When ordered In0.2Ga0.6Al0.2Sb in R3m, #160 (-2% biaxial strain in the (0001) plane) is calculated with HSE06, the calculated VBM–CBM gap is 0.56 eV. When Hf2Sn3S10 in P-3m1 (+3.6% shear strain between [11-20] and [0001]) is calculated with HSE06+D3(BJ), the calculated VBM–CBM gap is 1.92 eV. We ran PBE0 on Rb2AuAgS2 in C2/m, #12 and found that its calculated VBM–CBM gap is 3.19 eV. When MoNb6In in Pm-3, #200 is calculated with MS2, the calculated VBM–CBM gap is 0.00 eV. When Bi3SbTe4Br4 in Cm, #8 is calculated with HSE06+D3(BJ), the calculated VBM–CBM gap is 1.53 eV. We ran PBEsol on BeZn4Te5 in R3m, #160 and found that its calculated VBM–CBM gap is 1.51 eV. We ran HSE03 on Cu2HgSiSTe3 in Cm, #8 and found that its calculated VBM–CBM gap is 0.74 eV. We ran HSEsol+SOC on Ba2Au in C2/m, #12 and found that its calculated VBM–CBM gap is 0.00 eV. We ran HISS on W2O2IBr3 in P1 and found that its calculated VBM–CBM gap is 0.00 eV. When MgZn2SSe2 in Imm2, #44 is calculated with HISS, the calculated VBM–CBM gap is 3.33 eV. We ran HSE06 on NaAg3ZrSe4 in P-43m, #215 (-1% biaxial strain in the (111) plane) and found that its calculated VBM–CBM gap is 2.17 eV. When ordered TiMnAl0.5Ga1.5 in I4mm, #107 is calculated with PBEsol+DMFT, the calculated VBM–CBM gap is 0.00 eV. When HfZrMoGa in P4mm, #99 is calculated with HSE06, the calculated VBM–CBM gap is 0.00 eV. We ran HSE06 on Ga2Al5P4As3 in R3m, #160 and found that its calculated VBM–CBM gap is 1.83 eV. When Ca2PdPtH8 in C2/m, #12 is calculated with PBEsol, the calculated VBM–CBM gap is 0.68 eV. We ran HSE06+D3(BJ) on Pt3Se4Te2 in P3m1, #156 (+0.8% uniaxial strain along [11-20]) and found that its calculated VBM–CBM gap is 0.00 eV.